Calculated properties

| compound | symmetry | system | method | remark | result |
|---|---|---|---|---|---|
| L12 Al3Sc | Pm-3m | Si on Sc's site | RPBE | not checked against measurements | algebraically smallest eigenvalue of Pij, the elastic dipole tensor (positive if the crystal expands) -0.7 eV; intermediate principal elastic dipole component (sign convention: positive = expansive) 0.0 eV; largest eigenvalue of the defect force-dipole tensor (positive when the defect expands the lattice) 0.0 eV |
| gaseous RuClBr | - | name: bromochlororuthenium | ωB97M-V//ωB97X-D3(BJ) | - | cation relaxation energy (E_relaxed − E_neutral geometry) -0.39 eV; energy change of the anion on relaxation from the neutral geometry -0.08 eV |
| gaseous ReO⁺ | - | quintet, cation of: rhenium monoxide | ωB97X-D3(BJ) | a ground state's spin is unsure | charge on the Re atom from Hirshfeld population analysis (HPA) 1.12 e; charge on the O atom from Hirshfeld population analysis (HPA) -0.12 e; Hirshfeld spin population on the Re atom 3.87; Hirshfeld spin population on the O atom 0.13 |
| tetragonal ZrO2 | - | molybdenum interstitial (Mo_i) | r2SCAN meta-GGA | this charge state isn't settled | Bader charge on Mo for defect charge state q = +6 2.67 e; Bader charge on Mo for defect charge state q = +5 2.40 e; Bader charge on Mo for defect charge state q = +3 1.82 e; Bader charge on Mo for defect charge state q = +2 1.53 e |
| Ta5P3 | Pnma, #62 | - | optB88-vdW//rev-vdW-DF2 | not checked against measurements | enthalpy of formation at 298 K from solid Ta and black phosphorus (harmonic approximation) -0.718 eV/atom |
| Cl-terminated m-HfO2(-111) (9.2 Cl nm⁻²) | - | ligand transfer Cl* + Sn(acac)2 → acac* + SnCl(acac), which hands acac to a top Hf atom (originally bonded to 4 O and 3 Cl), simulation cell with a 1.31 nm² cross-section parallel to the surface | RPBE//r²SCAN+rVV10 | r2SCAN+rVV10 missed its lab check on barriers; a far lower form of the product probably exists; a lower path may exist; includes the strain of a crowded layer; the saddle may be that of another motion | Ea,rev (from the adsorbed products) 2.25 eV |
| wurtzite-type Al0.67Sc0.33N with boron substituted on 8.33% of the cation sites | - | (0001) film, +2% epitaxial strain, one Al28Sc16B4N48 SQS supercell | r²SCAN+rVV10 | - | mean Bader net atomic charge on aluminum 2.49 e; mean Bader net atomic charge on scandium 1.90 e; mean Bader net atomic charge on boron 2.24 e; mean Bader net atomic charge on nitrogen -2.27 e |
| a-Nb2O5 | - | one He atom, diffusion bottleneck of a single cell, in an Nb5O5 ring, centered 2.15 Å from the closest atom of the guest-free glass, closest contact d(He–O) = 2.26 Å | r²SCAN+rVV10 | a learned potential made the glass | hop length d over the migration barrier 7.4 angstrom; Δr_max of the glass atoms (initial to final state of the jump) 0.1 angstrom; ΔE‡ for that one hop from the shallower to the deeper site (coarser settings) 0.31 eV; ΔE‡ for that one hop from the deeper to the shallower site (coarser settings) 0.35 eV |
| clean (010) face of orthorhombic NiSi (Pnma, shortest axis b) | - | O atom (in CO; bonded to C) of reacted Ni(CO)4 (split into C3NiO3 (on Ni and Si) and CO (on Ni)), coverage = 0.89/nm2 | r²SCAN+rVV10 | the thin slab distorts; the surface is metastable, as it has a lower form; other products may be lower | bond distance R(O–C) 1.14 angstrom; Δz above the uppermost heavy atom of the adsorbate-free surface 3.2 angstrom |
| alpha-quartz SiO2 | P3_221, #154 | sulfur-oxygen pair (S_O–O_i), charge 0, C1 symmetry, local vibrational mode: the only one, mainly a stretch of Si-O, in a phonon gap | r2SCAN meta-GGA | its lab check passed, but had no case like this | isotopic shift in harmonic frequency when the defect's ¹⁶O is replaced by ¹⁸O -32.4 cm^-1; harmonic frequency shift on substituting ³⁰Si for ²⁸Si at a neighboring site 1.63 Å from the defect O atom -8.5 cm^-1 |
| hydrogen-terminated germanium (110) with one Ge-H bond per top-layer atom | - | etch step (*Ge)(*GeH)2GeH + H2O(g) + H2O(g) → (*GeH)2GeH(OH) + *GeH + H2O(g) (H2O breaking the Ge-Ge back bond, with a second H2O as the proton's relay), computational cell spanning 1.36 nm² in the surface plane | r²SCAN+rVV10 | this method missed its lab check on barriers | activation energy Ea with respect to the adsorbed reactant state 1.74 eV; TS energy relative to isolated reactants 1.19 eV; reverse barrier height measured from the adsorbed product state 0.74 eV |
| Si | - | ruthenium interstitial (Ru_i), charge state 0, S = 1, approximately Td symmetry | HSE06 hybrid DFT | - | N↑ − N↓ summed over all Ru atoms 1.14 electrons; N↑ − N↓ summed over all Si atoms 0.86 electrons |